Computed values

unsupported 6-cation-layer HfO₂ (101) slab cleaved from the tetragonal P42/nmc phase, indexed on a 3.6 × 3.6 × 5.2 Å cell, bare, doped with 2 N for O and 1 O vacancy per 45 Å² cell, dopants in the second cation layer by r2SCAN on r2SCAN+rVV10 geometries (remark: not checked against measurements; the doped film is only metastable) => energy to dissolve nitrogen, consuming NH₃ and producing H₂O 2.362 eV per N, doping-induced shift of the dopant-side vacuum level relative to the far-side vacuum level -1.00 eV
unsupported 6-cation-layer Hf₀.₅Zr₀.₅O₂ (101) slab cleaved from the tetragonal P42/nmc phase, indexed on a 3.6 × 3.6 × 5.2 Å cell, Hf and Zr in alternate planes, bare, doped with 2 N for O and 1 O vacancy per 45 Å² cell, dopants in the outermost cation layer by LDA on r2SCAN+rVV10 geometries (remark: not checked against measurements; the doped film is only metastable) => energy to dissolve nitrogen, consuming NH₃ and producing H₂O 2.651 eV per N, doping-induced shift of the dopant-side vacuum level relative to the far-side vacuum level 0.16 eV
free-standing ZrO₂ slab (parent phase: polar orthorhombic Pca21, orientation: (100), cation layers: 6), polar axis c, 1×2 cell, bare, doped with 2 N for O and 1 O vacancy per 51 Å² cell, dopants in the second cation layer by PBEsol on r2SCAN+rVV10 geometries (remark: not checked against measurements; the doped film is only metastable) => energy to dissolve nitrogen, consuming NH₃ and producing H₂O 2.670 eV per N, doping-induced shift of the dopant-side vacuum level relative to the far-side vacuum level 0.15 eV